DFT results

[HSE06 on r2SCAN geometries] InGaZnO₄ (amorphous, low density, 4.75 g/cm³), In atom (with a share of the trapped electrons; neighbours O at 2.16, 2.19 and 2.30 Å; nearest metal In at 2.90 Å; 3.25 Å from the defect) at an O vacancy holding one H (charge -1; as H on metal; the missing O was bonded to 2 In and 1 Ga; nearest metals Ga at 1.8 Å, In at 2.2 Å, Zn at 2.7 Å, Ga at 3.0 Å and In at 3.2 Å) (remark: such values missed their lab check, which had only other elements; a learned potential made the glass; it may ionize in a larger cell; metals trap two of the electrons, and in HSE06 such forms are almost never as stable as charge +1): quadrupole coupling constant C_Q of ¹¹⁵In = -347 MHz, EFG asymmetry parameter η = 0.27